1. perovskite SrTiO3 with 1 La for Sr and 1 Al for Ti in 4 formula units, lowest arrangement found, (110) film at +2% biaxial strain, space group P1: r2SCAN+rVV10 (remark: not checked against measurements; for one orientation of the dopants) effective CN of La atoms 10.9, maximum displacement of lanthanum atoms from their ideal sites 0.11 Å, average Ti–ligand bond length 1.962 Å, shortest bond distance involving titanium 1.890 Å, effective CN of Ti atoms 5.9, maximum displacement of titanium atoms from their ideal sites 0.06 Å
2. antipolar orthorhombic (Pbca) HfO2 co-doped with 12.5 cat.% La and 6.25 cat.% Mo, stress-free, one quasi-random Hf26La4Mo2O64 cell: r2SCAN+rVV10 average effective coordination number of La 6.9, mean bond distance of La to its bonded neighbours 2.381 Å, average effective coordination number of Hf 6.6, mean bond distance of Hf to its bonded neighbours 2.136 Å, average effective coordination number of Mo 5.6, mean bond distance of Mo to its bonded neighbours 1.929 Å
3. La-doped tetragonal (P42/nmc) Hf0.75Zr0.25O2 with La on 6.25% of cation sites and compensating vacancies on 1.56% of O sites, stress-free, one quasi-random Hf23Zr7La2O63 cell: r2SCAN+rVV10 (remark: the tetragonal cell is distorted, and is tetragonal only on average; the atoms moved further after the cell was relaxed, which leaves some stress) average effective coordination number of La 7.8, mean bond distance of La to its bonded neighbours 2.440 Å, average effective coordination number of Hf 6.6, mean bond distance of Hf to its bonded neighbours 2.132 Å, average effective coordination number of Zr 6.9, mean bond distance of Zr to its bonded neighbours 2.157 Å
4. lanthanum and niobium co-doped tetragonal-phase ZrO2 (P42/nmc), at 12.5% and 12.5% of cation sites, respectively, stress-free, one quasi-random Zr24La4Nb4O64 cell: r2SCAN+rVV10 average effective coordination number of La 7.9, mean bond distance of La to its bonded neighbours 2.428 Å, average effective coordination number of Zr 6.6, mean bond distance of Zr to its bonded neighbours 2.157 Å, average effective coordination number of Nb 4.4, mean bond distance of Nb to its bonded neighbours 1.918 Å